| compound | space group | system | theory | remark | result |
|---|---|---|---|---|---|
| gas-phase reaction CrBr2 → CrBr + Br | - | - | a collision-limit estimate on CCSD(T)//PBE0-D3(BJ) | not checked against measurements; the program warned about an electronic state | upper bound on log10(k∞/s⁻¹) at 200 °C -19.5; upper bound on log10(k∞/s⁻¹) at 300 °C -13.4; upper bound on log10(k∞/s⁻¹) at 400 °C -9.1 |
| SiH2I2 adsorbate on the clean (100) surface of copper | - | coverage 0.99 per nm², intact | rev-vdW-DF2 | at best metastable, as a reacted form is lower in r2SCAN+rVV10 | shortest Si_ads–Cu_surf bond distance 2.30 Å |
| amorphous InGaO_x (In/Ga = 2/1) | - | O atom (bonded to 2 In and 1 Ga; 3.27 Å from the defect) (the lower in coupling of 2 such) at an O vacancy holding one H (charge -1; as H on metal; the missing O was bonded to 1 In and 2 Ga; nearest metals In at 1.7 Å, Ga at 1.9 Å, Ga at 2.4 Å, In at 3.2 Å and Ga at 3.4 Å) | HSE06 on r²SCAN geometries | such values missed their lab check; a learned potential made the glass; it may ionize in a larger cell; metals trap two of the electrons, and in HSE06 such forms are almost never as stable as charge +1 | oxygen-17 quadrupolar coupling C_Q 4.80 MHz |
| Ge(001)-(2×1) surface terminated with chlorine except at the reaction site | - | band of the Ge-H stretch of GeH bonded to three Ge (one mode per cell) at the reacting site after the step SiH4(g) → SiH3* + H* (at the two atoms of one dimer (bare Ge and bare Ge)), 2.6 nm² cell | DFT-PBEsol | not checked against measurements; the product may have lower forms | out-of-plane IR intensity per cell 3.2 km/mol |
| MgO | Fm-3m | N on O's site next to interstitial H, charge +1, spin 1/2, about Cs symmetry, nucleus: O with 6 Mg at 2.07 to 2.16 Å, 2.93 Å from the atom with the most spin, mean of 2 alike | r²SCAN on HSE06 geometries | - | C_Q(¹⁷O) -1.30 MHz; spin density integrated over the atom's Voronoi cell 0.071 electrons |
| wz-CdS (P6_3mc) with Cl substituting on 6.25% of the S sites, 1.2×10²¹ cm⁻³ | - | periodic array of neutral dopants, at the undoped r2SCAN+rVV10 lattice, no spin-orbit coupling | HSE06 on r²SCAN geometries | this method missed its lab check | computed Δ(E_C − E_V) on doping for the host-like band edges -0.203 eV |
| CHC(O)CHCC* → CHCCHCC* + O* on Al/Ru-terminated RuAl(110) | - | - | harmonic transition-state theory on rev-vdW-DF2 | this method missed its lab check on barriers | log10 of the rate constant of the forward reaction in s⁻¹ at 200 °C 6.5; log10 of the rate constant of the forward reaction in s⁻¹ at 300 °C 7.8; log10 of the rate constant of the forward reaction in s⁻¹ at 400 °C 8.6; base-10 logarithm of the per-site reverse rate constant in s⁻¹ at 300 °C and unit coverages -1.1 |
| the reaction SiCl2* → SiCl* + Cl* on Mo/Si-terminated tetragonal MoSi2(110) | - | - | rev-vdW-DF2 | - | chlorine-silicon distance in the activated complex (bond being broken) 2.73 Å; ν_imag of the transition state (magnitude, slab frozen) 102 cm-1; net Bader charge of the adsorbate at the transition state -0.77 e; ΔZPE‡ (forward) -0.01 eV |
| AlH(N(CH3)3) adsorbed on Al/Cu-terminated θ-CuAl2(101) | - | - | r²SCAN+rVV10//rev-vdW-DF2 | the same calculation in rev-vdW-DF2 missed its lab check | formation energy taking Al(s), CH4(g), NH3(g) and H2(g) as the reference states 1.54 eV |
| tetragonal hafnium(IV) silicate | I41/amd, no. 141 | Er-for-Hf substitution | DFT-r2SCAN | - | r_min(Er–O), charge state q = 0 2.14 Å; off-centre displacement of the Er atom at charge 0 0.10 Å |
| scission of the Si–N bond of Si(NH2)2–NH in the SiNx ring cluster Si(NH2)2NH(SiH2NH) by HF accompanied by H3O⁺ in aqueous solution | - | 3 further explicit waters, etchant at 1 mol/L, its parts already together, associative path | r²SCAN-D4/SMD//B3LYP-D4 | this method missed its lab check; the change with temperature is unreliable; ωB97M-V's Si-N barriers are far below those from measured etch rates | per-bond log10 TST rate (rate in s⁻¹) for 1 M preassociated etchant at T = 80 °C 10.7 |
| amorphous GaZnO_x (Ga/Zn = 1/5) | - | Zn atom (bonded to 4 O; to 5 O without the defect; 2.44 Å from the defect) at an O vacancy (charge +2; the missing O was bonded to 4 Zn; nearest metals Zn at 1.9 Å, Zn at 2.0 Å, Zn at 2.3 Å, Zn at 2.4 Å and Ga at 2.9 Å) | DFT-r2SCAN | not checked against measurements; a learned potential made the glass; without the cell's charged background, about 0.2 eV higher per unit of positive charge; with the core hole its sign may differ | initial-state Zn 1s core-level shift (CLS) from the mean Zn binding energy in the defect-free film 0.09 eV; Zn 1s BE shift (initial state only, same atom, defective minus pristine) 0.21 eV |